First-principles data

the reaction CH3CH2I* → C2H5* + I* on Ir(111) precovered with 1.9 (Cp) per nm², 1.61 nm² cell
functional: optB88-vdW//rev-vdW-DF2
remark: not checked against measurements; the layer has a lower arrangement that the search missed
reaction energy with each species adsorbed separately: -1.27 eV